First-principles data

NiPd intermetallic (No. 51), at 9 GPa; GGA-PBEsol; density of states within about 0.4 eV of the Fermi energy: 1.597 states/eV per atom; spin polarization around the Fermi energy: -57.59 %; maximum local spin moment: 0.749 Bohr magnetons
Al7InN2Sb6 (No. 25), same cell size and shape as InAl7N2As6; GGA-PBEsol; density of states within about 0.4 eV of the Fermi energy: 0.414 states/eV per atom
Pt3AgCu4In4 intermetallic (No. 156); GGA-PBEsol; density of states within about 0.4 eV of the Fermi energy: 0.326 states/eV per atom
Sr3Mo2Se7 (strontium molybdenum selenide) (No. 139); HSE; density of states within about 0.4 eV of the Fermi energy: 0.283 states/eV per atom; spin polarization around the Fermi energy: 60.65 %; maximum local spin moment: 1.705 Bohr magnetons